{"formula": "low-density a-InGaZnO₄ model with ρ = 4.75 g·cm⁻³", "case": "In atom (bonded to 6 O at 2.08 to 2.39 Å), no defects, quench #2", "xc": "r²SCAN", "remark": "such values missed their lab check, which had only other elements; a learned potential made the glass; the sign means little, as η is near 1", "C_Q(¹¹⁵In) [MHz]": 296, "electric field gradient asymmetry parameter": 0.91}
{"formula": "amorphous In-Ga-Zn oxide (In:Ga:Zn = 4:2:3)", "case": "In atom (bonded to 5 O; 3.62 Å from the defect) at interstitial H (charge +1; as a hydroxyl; nearest metals Zn at 2.5 Å, In at 2.6 Å, Ga at 2.6 Å, In at 3.3 Å and Ga at 3.4 Å)", "xc": "HSE06 on r2SCAN geometries", "remark": "such values missed their lab check, which had only other elements; a learned potential made the glass; includes a lasting rearrangement of the glass", "C_Q(¹¹⁵In) [MHz]": 192}